Simulation summary

Ga2Pt9Sn [P4/mmm, tetragonal] / r2SCAN meta-GGA / L* (CIELAB colour) 84 / a* (CIELAB colour) -1 / b* (CIELAB color) 1 / C* value in CIELAB color space 2